Computed values

According to r2SCAN, MoNi4P in Pnma, No. 62 has a density ρ of 8.86 g/cm3 and a density of states at the Fermi energy of 0.973 per eV per atom.

According to r2SCAN, CsCuFe2Se4 in P2, No. 3 has a density ρ of 4.35 g/cm3 and an E_coh of 3.67 eV per atom.

At the r2SCAN level, Y3SnH4 in P4/mmm, No. 123 shows a density ρ of 5.29 g/cm3, an E_coh of 3.93 eV per atom and a density of states at the Fermi energy of 0.263 per eV per atom.

According to r2SCAN, La2Fe11Ir6 in R-3m has a density ρ of 11.48 g/cm3, a decomposition energy (negative if stable) of 184 meV per atom, an E_coh of 5.50 eV per atom and a density of states at the Fermi energy of 0.59 per eV per atom.

At the r2SCAN level, NbVO5 in Cm, No. 8 shows a density ρ of 4.35 g/cm3, a decomposition energy (negative if stable) of 92 meV per atom and an E_coh of 6.24 eV per atom.

At the r2SCAN level, CsTe3I in C2 shows a density ρ of 4.91 g/cm3, a decomposition energy (negative if stable) of 14 meV per atom and an E_coh of 2.45 eV per atom.

According to r2SCAN+rVV10, V2MoS6 in P63/mmc, No. 194 has a density ρ of 4.05 g/cm3, a decomposition energy (negative if stable) of 11 meV per atom and a density of states at the Fermi energy of 0.11 per eV per atom.

At the r2SCAN level, Mo5Si2 in Pm shows a density ρ of 8.73 g/cm3, a decomposition energy (negative if stable) of 42 meV per atom, an E_coh of 5.66 eV per atom and a density of states at the Fermi energy of 0.46 per eV per atom.

According to r2SCAN+U, TiNb2O4 in P-1, No. 2 has a density ρ of 5.81 g/cm3, a decomposition energy (negative if stable) of 47 meV per atom and a density of states at the Fermi energy of 0.08 per eV per atom.

At the r2SCAN level, Mn2SeS in Pmma shows a density ρ of 3.96 g/cm3, a decomposition energy (negative if stable) of 65 meV per atom and an E_coh of 3.95 eV per atom.

According to r2SCAN, Nb3Pd in Pm-3n, No. 223 has a density ρ of 9.23 g/cm3, a decomposition energy (negative if stable) of 25 meV per atom, an E_coh of 6.01 eV per atom and a density of states at the Fermi energy of 1.04 per eV per atom.

According to r2SCAN+rVV10, PdZrF8 in C2/c, No. 15 has a density ρ of 4.21 g/cm3, a decomposition energy (negative if stable) of 62 meV per atom and an E_coh of 4.43 eV per atom.

At the r2SCAN level, CaMgGe2 in P21/c, No. 14 shows a density ρ of 3.92 g/cm3, a decomposition energy (negative if stable) of 143 meV per atom, an E_coh of 3.28 eV per atom and a density of states at the Fermi energy of 0.03 per eV per atom.

According to r2SCAN+rVV10, AuRuF7 in P21 has a density ρ of 5.67 g/cm3, a decomposition energy (negative if stable) of 5 meV per atom and an E_coh of 3.50 eV per atom.

According to r2SCAN, Na2Mg6(CO3)7 in P-3c1, No. 165 has a density ρ of 2.96 g/cm3, a decomposition energy (negative if stable) of 10 meV per atom and an E_coh of 5.63 eV per atom.

At the r2SCAN level, Sc6Ir2B in P42/mmc shows a density ρ of 6.54 g/cm3, a decomposition energy (negative if stable) of 106 meV per atom, an E_coh of 5.62 eV per atom and a density of states at the Fermi energy of 0.74 per eV per atom.

According to r2SCAN, V2FeIr in P-3c1, No. 165 has a density ρ of 10.99 g/cm3, a decomposition energy (negative if stable) of 79 meV per atom, an E_coh of 5.64 eV per atom and a density of states at the Fermi energy of 0.74 per eV per atom.

At the r2SCAN level, CoNi2Ge2 in P21/m, No. 11 shows a density ρ of 8.34 g/cm3, a decomposition energy (negative if stable) of 29 meV per atom, an E_coh of 4.54 eV per atom and a density of states at the Fermi energy of 0.40 per eV per atom.

According to r2SCAN, GeN in Pnnm, No. 58 has a density ρ of 4.91 g/cm3 and an E_coh of 4.37 eV per atom.

At the r2SCAN+U level, CoMn2O5 in Cc shows a density ρ of 5.33 g/cm3 and a decomposition energy (negative if stable) of 53 meV per atom.

According to r2SCAN, FeGaAl in Fdd2, No. 43 (no spin) has a density ρ of 6.72 g/cm3 and an E_coh of 3.77 eV per atom.

At the r2SCAN level, NaPdZn in P4122 shows a density ρ of 6.20 g/cm3, an E_coh of 2.55 eV per atom and a density of states at the Fermi energy of 0.30 per eV per atom.

At the r2SCAN+rVV10 level, MgAlPO in Pnma, No. 62 shows a density ρ of 2.72 g/cm3, a decomposition energy (negative if stable) of 86 meV per atom and an E_coh of 4.78 eV per atom.

At the r2SCAN+U level, CuCrTiO4 in P4122, No. 91 shows a density ρ of 5.10 g/cm3 and a decomposition energy (negative if stable) of 85 meV per atom.